Calculated properties

According to PET-OMAD-S (machine-learned potential), TiV5Al2C4 (space group P3m1) has an energy of formation of -0.6 eV/atom. At the PET-OMAD-S (machine-learned potential) level, Ti2Hg (space group I4/mmm) shows an energy of formation of -0.2 eV/atom. At the BEEF-vdW level, RbNa2P (space group R-3m) shows an energy of formation of -0.3 eV/atom. At the DFT-PBEsol level, Mo2GeSi3 (space group P4mm) shows an energy of formation of -0.5 eV/atom. At the hybrid DFT (HSE06) level, GdAuZn2Ga (space group I-4m2) shows an energy of formation of -0.5 eV/atom. At the DFT (r2SCAN) level, foordite SnNb2O6 shows an energy of formation of -2.6 eV/atom. At the PET-OMat-S (machine-learned potential) level, Ag2WS4 (space group I-42m) (remark: doubtful: it includes the strain energy of another functional's geometry) shows an energy of formation of -0.3 eV/atom. At the vdW-DF-cx level, TiW2MoS2Se6 (space group Pmm2) (remark: doubtful: it includes the strain energy of another functional's geometry) shows an energy of formation of -0.8 eV/atom. At the PET-OMAD-S (machine-learned potential) level, Bi2Ga2AlSb5 (space group R3m) shows an energy of formation of 0.1 eV/atom. According to DFT-PBEsol, Au5In (space group P-62m) has an energy of formation of -0.1 eV/atom. At the SCAN+rVV10 level, CaMg2SeS2 (space group Immm) shows an energy of formation of -1.9 eV/atom. At the DFT (r2SCAN) level, CsKFeGeTe4 (space group I222) shows an energy of formation of -0.6 eV/atom. At the DFT (r2SCAN) level, Cs2SnBr4I2 (space group I4/mmm) shows an energy of formation of -1.5 eV/atom. According to SevenNet-0 (machine-learned potential), ZnSnS3 (space group R-3) (remark: doubtful: it relaxed to a cell whose proportions differ from the given one's by over 8%) has an energy of formation of -0.5 eV/atom. According to DFT-PBEsol, LiMgHgP (space group F-43m) has an energy of formation of -0.4 eV/atom. According to r²SCAN+D3(BJ)-ATM, ScInWO6 (space group P-31c) has an energy of formation of -2.6 eV/atom. According to DFT-PBEsol, Ti6Nb2Pd3Pt (space group I4mm) has an energy of formation of -0.5 eV/atom. At the DFT-PBEsol level, Sr3Al2SnGe (space group Imm2) shows an energy of formation of -0.5 eV/atom. At the hybrid DFT (HSE06) level, ordered IrBiSe0.5S0.5 (space group P21) shows an energy of formation of -0.4 eV/atom. At the DFT (r2SCAN) level, Pb2IrO3 (space group Immm) shows an energy of formation of -0.8 eV/atom. According to DFT-PBEsol, PtCuPS2 (space group Cmc21) has an energy of formation of -0.5 eV/atom. According to r²SCAN+rVV10, LiHSe (space group Amm2) has an energy of formation of -0.6 eV/atom. According to r²SCAN+SOC, BaCu4P2 (space group R-3m) has an energy of formation of -0.4 eV/atom. At the MACE-MPA-0 (machine-learned potential) level, NiCuAl (space group Imma) shows an energy of formation of -0.1 eV/atom. According to DFT (LDA), In2CuSn (space group Pm) (remark: doubtful: it includes the strain energy of another functional's geometry) has an energy of formation of 0.1 eV/atom. At the hybrid DFT (HSE06) level, Ta3Ir2NiZnAl2 (space group Amm2) shows an energy of formation of -0.6 eV/atom. At the r²SCAN+D3(BJ) level, KTl2TaSe4 (space group I-42m) shows an energy of formation of -0.9 eV/atom. According to SOGGA, Ca3AuN (space group Pm-3m) has an energy of formation of -0.7 eV/atom. According to SevenNet-l3i5 (machine-learned potential), ZrRuZnIn (space group F-43m) has an energy of formation of -0.2 eV/atom. According to hybrid DFT (HSE06), MgAgIn (space group F-43m) (remark: doubtful: it includes the strain energy of another functional's geometry) has an energy of formation of -0.1 eV/atom. At the DFT-PBEsol level, SrLaCu2As2 (space group P-3m1) shows an energy of formation of -0.9 eV/atom. According to DFT (r2SCAN), LaSc3InN5 (space group Imm2) has an energy of formation of -1.5 eV/atom.